DFT results

crystal, case, method, remark, result
organosilicate glass (SiCOH) with 25% of the bridging O atoms replaced by CH2 (Si32C16O48H32 supercell), "one HF molecule, at one cell's bottleneck, in a ring of 7 Si and 7 O atoms, centred 2.42 Å from the nearest atom of the undisturbed glass, closest contact H to O 1.59 Å", r2SCAN on r2SCAN+rVV10 geometries, not checked against measurements; the glass is a bond-switching model, "permeation barrier (highest point on the lowest-barrier path through the glass, relative to the free gas) -0.08 eV; ETS − E_min for diffusion (TS: highest point of the easiest path through the glass, min: lowest-energy site) 0.39 eV"
initially clean a-InGaZnO4 after O → 2 Cl exchange at 7.7 O sites per nm², 1.16 nm² cell, rev-vdW-DF2//r2SCAN+rVV10, "a rebuilt layer, which a real surface needn't reach; one patch of a glass that a learned potential made", "change in vacuum level on surface modification, aligned to the potential in the slab interior 1.33 eV"
the aqueous reaction HF + H16OSi10 (SMILES O[SiH]1[SiH]2[SiH2][SiH]3[SiH2][SiH]([SiH2]2)[SiH2][SiH]1[SiH2]3) → H15FOSi10 (SMILES O[Si]1(F)[SiH]2[SiH2][SiH]3[SiH2][SiH]([SiH2]2)[SiH2][SiH]1[SiH2]3) + H2, "undissociated molecules at 1 mol/L in pure water, no explicit solvent", PBE0-D3(BJ)/SMD//B3LYP-D4, checked against only a few measurements; the continuum hydrates HF too weakly, G(products) − G(reactants) at 25 °C -96.6 kJ/mol
step RhCl* + H* ⟶ HCl* + Rh* on the Rh(111) slab, -, harmonic transition-state theory on r2SCAN+rVV10//rev-vdW-DF2, "the same calculation in rev-vdW-DF2 missed its lab check on barriers; only an estimate, as no saddle converged; the slab's lower magnetic state isn't used", "lg(kf/s⁻¹) at 200 °C, site-normalised, unit coverages -5.1; lg(kf/s⁻¹) at 300 °C, site-normalised, unit coverages -1.8; lg(kf/s⁻¹) at 400 °C, site-normalised, unit coverages 0.6; common logarithm of the rate constant of the back reaction in s⁻¹ per site, at 300 °C and unit coverages 11.5"